First-principles data

formula & symmetry & theory & remark & mixing energy relative to Sn$_4$SSe$_7$ and Si$_4$SSe$_7$ in the C2 structure [meV/atom] \\
\hline
triclinic ordered Sn$_{0.25}$Si$_{0.75}$S$_{0.25}$Se$_{1.75}$ & P1, triclinic & r2SCAN+D3(BJ) & doubtful: it includes the strain energy of another functional's geometry & 0.936 \\